Calculated properties

formula & symmetry & method & holes' deformation potential [eV] \\
\hline
orthorhombic AgPS & Pnma & strained cells' levels (r2SCAN, without spin-orbit coupling) & 3.0 \\
Zn2Si2SbP3 & C2 & strained cells' levels (r2SCAN, without spin-orbit coupling) & 1.9 \\